First-principles data

Crystal & Space group & Case & Theory & Calculated electronic band gap [eV] & lab value \\
\hline
BaCd(SO4)2 & C2 & - & an optimally tuned hybrid with spin-orbit coupling & 8.63 & - \\
Zr2SBr2 & R3m & - & r²SCAN+rVV10 & 0.00 & - \\
ThMn & P21/m & - & r²SCAN & 0.00 & - \\
berlinite (AlPO4) & P3121 & - & r²SCAN & 6.53 & AlPO4 (phase not stated): optical gap = 8.1 eV \\
BaAu(CN)3 & P21/m & - & r²SCAN & 1.32 & - \\
Ce6YTh & I4mm & no spin & r²SCAN & 0.00 & - \\
HgNb2S4 & R-3m & - & r²SCAN+rVV10 & 0.00 & - \\
NaBiV2O6 & P4mm & - & HSE06 & 3.04 & - \\
Tl2W3Mo3Te6 & P-6 & - & r²SCAN & 0.05 & - \\
Ba2ZrS6 & P42/nmc & - & HSE06 & 2.17 & - \\
Eu2AsI & R-3m & - & r²SCAN+rVV10 & 0.00 & - \\
KPt2S3 & R-3m & - & HSE06 & 2.08 & - \\